K<sub>4</sub>GaBr<sub>5</sub> (I4, #79), (001)-plane biaxial strain: +3%, cell clamped out of plane by DFT-LDA -> elastic strain energy 7.839 meV atom⁻¹, average of the two in-plane principal stresses (tension taken as positive) 1.433 GPa
RuRhPtAl<sub>3</sub> (Amm2, #38), ε<sub>biax</sub> = +1.5% in the (001) plane by PET-OMAD-S (machine-learned potential) -> elastic strain energy 6.053 meV atom⁻¹, average of the two in-plane principal stresses (tension taken as positive) 4.678 GPa